We ran LAK on r²SCAN geometries on a Ga atom (bonded to 4 O; 3.32 Å from the defect) at interstitial H (charge +1; as a hydroxyl; nearest metals Ga at 2.4 Å, In at 2.6 Å, Zn at 2.8 Å, Ga at 3.2 Å and Zn at 3.3 Å) in amorphous InGaZnO4 of low density (4.75 g/cm³) (remark: such values missed their lab check; a learned potential made the glass) and found that its ⁷¹Ga quadrupole coupling C_Q (eQV_zz/h) is 29.6 MHz. We ran harmonic transition-state theory on rev-vdW-DF2 on the reaction Ru(acac)* → Ru(CH3C(O)CHC(CH2)O)* + H* on Ru(0001) (acac: acetylacetonate) (remark: this method missed its lab check on barriers) and found that its log10 k_fwd (s⁻¹) at 200 °C is 10.7, its log10 k_fwd (s⁻¹) at 300 °C is 10.9, its log10 k_fwd (s⁻¹) at 400 °C is 11.0 and its log10 kb (s⁻¹ per site, unit coverages) at 300 °C is 4.6.